Computed values

According to r2SCAN+rVV10, the (001) surface of CsCd4As3 [P4/mmm] (remark: may be polar) has a surface energy of 0.6 J/m².
At the r2SCAN meta-GGA level, a (010) slab of Ba₂CdAs₂ [Cmc2₁] shows a surface energy of 0.6 J/m².
At the r2SCAN meta-GGA level, a (100) slab of ZrCu₂Zn [Fm3̄m] shows a surface energy of 2.0 J/m².
According to r2SCAN+rVV10, the (1-12) surface of BaSrLaBiO6 [P-1] has a surface energy of 1.0 J/m².
According to r2SCAN+rVV10, a (110) slab of cubic perovskite ThTaN₃ (remark: perhaps lowered by a distortion) has a surface energy of 2.2 J/m².
At the r2SCAN meta-GGA level, a (134̄0) slab of Ta₃Se₄ [P6₃/m] shows a surface energy of 0.7 J/m².
At the r2SCAN meta-GGA level, a (011) slab of TiAsTe [Immm] shows a surface energy of 0.3 J/m².
According to r2SCAN meta-GGA, a (001) slab of MoPd [Pmma] has a surface energy of 2.1 J/m².
At the GGA-PBEsol level, the (023) surface of Nb4AlC2 [Cmcm] shows a surface energy of 2.6 J/m².
According to r2SCAN meta-GGA, a (210) slab of NiTiTeO₆ [P4₂nm] (remark: may be polar) has a surface energy of 1.3 J/m².
At the r2SCAN meta-GGA level, a (110) slab of gamma-TiAl shows a surface energy of 1.7 J/m².
According to r2SCAN meta-GGA, a (011̄) slab of Ca₇Mn(O₂)₈ [P1] has a surface energy of 0.7 J/m².
According to r2SCAN meta-GGA, a (0001) slab of Pb₄Bi₂Se₇ [R3̄m] has a surface energy of 0.0 J/m².
According to r2SCAN+rVV10, the (211) surface of InAs2Te [P4/mmm] (remark: perhaps lowered by a distortion) has a surface energy of 0.2 J/m².
According to r2SCAN meta-GGA, a (121̄) slab of TiBe₈Sn₇As₁₂P₄ [P1] has a surface energy of 0.9 J/m².
According to r2SCAN meta-GGA, a (203) slab of MgTi₂N₃ [Pnma] has a surface energy of 1.3 J/m².